First-principles data

* Ga2O3 on a GaSb substrate: r2SCAN with hybrid band edges (remark: a learned potential made the glass; this method failed its lab check) CBO (insulator relative to the semiconductor) -0.024 eV, VBO (barrier for holes) 4.194 eV
* amorphous Al0.6Y0.4O1.5 on 4H-SiC: r2SCAN with hybrid band edges (remark: a learned potential made the glass; this method failed a lab check: barrier for electrons) CBO (insulator relative to the semiconductor) 0.758 eV
* 1L HfSe2 supported on Ag(111): r2SCAN+rVV10 unrelaxed work of separation W_sep 0.727 J/m2, vertical separation dz at the interface 2.671 angstrom, WF of the contact 4.525 eV, vacuum level with the sheet relative to that without it 0.281 eV
* Te-for-As substitution at the TiN/In0.5Ga0.5As interface, TiN(001) ∥ In0.5Ga0.5As(001), areal density 1.44 × 10¹⁴ cm⁻²: r2SCAN (remark: the Fermi level reaches a band edge; an idealized interface; this method failed its lab check on Si and Ge) n-type SBH -0.08 eV, p-type SBH 0.37 eV
* monoclinic PbTi3O7(100) on a cubic PrN(100) substrate: r2SCAN+rVV10 with HSE06 band edges (remark: 4f levels left out) VBO (film relative to the substrate) -2.08 eV, CBO (film relative to the substrate) 0.78 eV
* β-Ga2O3(001)–Ni2Ge interface: r2SCAN with HSE06 band edges (remark: this method failed its lab check) n-type barrier height 1.02 eV, p-type barrier height 3.16 eV
* junction between InGaSb (31.25% In) and AlAsSb (87.5% Sb), (001) orientation, at the in-plane lattice constant of AlSb: HSE06 + SOC CBO (second layer relative to the first layer) 0.559 eV, VBO (first layer relative to the second layer) 0.536 eV, theoretical band gap of the first layer 0.323 eV, theoretical band gap of the second layer 1.419 eV
* cubic GaSb(110) on a tetragonal Ba2SnO4(001) substrate: r2SCAN+rVV10 with HSE06 band edges VBO (film relative to the substrate) 2.80 eV, CBO (film relative to the substrate) -1.00 eV
* cubic ScRh3(111)/monoclinic ZnSiO3(100): r2SCAN+rVV10 (remark: this method failed a lab check: work of separation) work per unit area to separate the interface into two free surfaces 2.51 J/m2
* P21/c MoO2(010) on Pna21 BeSiN2(100): r2SCAN+rVV10 (remark: this method failed a lab check: work of separation) work per unit area to separate the interface into two free surfaces 1.98 J/m2
* cubic ThRh3(100)/tetragonal GeO2(100): r2SCAN+rVV10 minimum distance across the interface d_min 2.11 angstrom, interface dipole (ID) -2.94 eV
* Pm-3m NdHg(111) on C2/c Nb2O5(100): r2SCAN+rVV10 minimum distance across the interface d_min 2.31 angstrom, interface dipole (ID) -2.23 eV
* cubic RuAl(110)/cubic Yb(110): r2SCAN+rVV10 work per unit area to separate the interface into two free surfaces 2.88 J/m2, minimum distance across the interface d_min 2.69 angstrom
* cubic MgAg(110)/hexagonal Li3P(0001): r2SCAN+rVV10 minimum distance across the interface d_min 2.55 angstrom, interface dipole (ID) 1.84 eV
* Te_Si at the B-type NiSi2/Si(111) interface, areal density 0.49 × 10¹⁴ cm⁻²: r2SCAN (remark: an idealized interface; this method failed its lab check) ΔE_seg (bulk Si → interface) -1.29 eV, ΔE_seg (NiSi2 bulk → interface) -2.02 eV, change in n-type Schottky barrier height (doped − undoped) -0.11 eV
* junction between GaAsSb (62.5% Sb) and GaPSb (75% Sb), (110) orientation, at the in-plane lattice constant of InP: HSE06 + SOC CBO (second layer relative to the first layer) 0.234 eV, VBO (first layer relative to the second layer) -0.018 eV, theoretical band gap of the first layer 0.645 eV, theoretical band gap of the second layer 0.861 eV
* tetragonal ZrSiS(001)/tetragonal AgGaSe2(101): r2SCAN+rVV10 with HSE06 band edges (remark: this method failed a lab check: a barrier's change between two metals on one substrate) n-type barrier height 0.53 eV, p-type barrier height 0.85 eV
* junction between β-(Al0.25Ga0.75)2O3 and β-(Al0.75In0.25)2O3, (010) orientation, at the in-plane lattice constant of β-Ga2O3: a dielectric-dependent hybrid + SOC (remark: this method failed a lab check: barrier for holes) VBO (first layer relative to the second layer) 0.304 eV
* hexagonal AlN(11-20) on a cubic Ca2Ta2O7(100) substrate: r2SCAN+rVV10 with HSE06 band edges VBO (film relative to the substrate) -0.59 eV, CBO (film relative to the substrate) 1.34 eV
* Zn(0001) on AlF3(11−20) (rhombohedral trifluoride structure): r2SCAN+rVV10 (remark: this method failed a lab check: a work of adhesion's change between two substrates) reversible work per unit area to separate the interface into two free surfaces 0.22 J/m2, Wad (capped at 2γ_metal) 0.22 J/m2, contact angle θ 129 °
* tetragonal MoB(001)/cubic AlP(110): r2SCAN+rVV10 with HSE06 band edges (remark: this method failed a lab check: a barrier's change between two metals on one substrate) n-type barrier height 0.35 eV, p-type barrier height 1.91 eV
* scheelite-structured PbWO4(101)/W(110) interface: r2SCAN+rVV10 film–substrate separation 2.12 angstrom
* Si(110)–PdSb interface: r2SCAN with HSE06 band edges (remark: this method failed its lab check) n-type barrier height 0.73 eV, p-type barrier height 0.39 eV
* GaP(001)–ScRe2 interface: r2SCAN areal energy density of the interface 0.21 J/m2
* Cd2SeTe(001)–TaB2 interface: r2SCAN areal energy density of the interface 1.14 J/m2
* BN(0001) (layered boron nitride type)/Ru(0001) interface: r2SCAN+rVV10 film–substrate separation 2.12 angstrom
* tetragonal Ba4As2O(110)/orthorhombic GeS(100): r2SCAN+rVV10 work per unit area to separate the interface into two free surfaces 0.42 J/m2, minimum distance across the interface d_min 3.29 angstrom, interface dipole (ID) -1.48 eV
* Tl3Ir electrode on HfO2: r2SCAN with HSE06 band edges (remark: a learned potential made the glass; doubtful) p-type barrier height 4.013 eV
* monolayer HfSe2 on Bi(0001): r2SCAN+rVV10 unrelaxed work of separation W_sep 0.294 J/m2, vertical separation dz at the interface 3.22 angstrom, WF of the contact 4.148 eV, vacuum level with the sheet relative to that without it 0.764 eV
* crystalline HfWC2 electrode on HfO2, interfacial oxygen 7 nm⁻²: r2SCAN (remark: a learned potential made the glass) vacuum work function of the separated metal slab 5.255 eV
* Ag(111) on VC(110) (rock salt structure): r2SCAN+rVV10 film–substrate separation 2.08 angstrom
* bilayer with PtSTe on top of WTe2: HSE06 with r2SCAN's spin-orbit shift theoretical band gap of the bottom layer 1.139 eV, theoretical band gap of the top layer 1.230 eV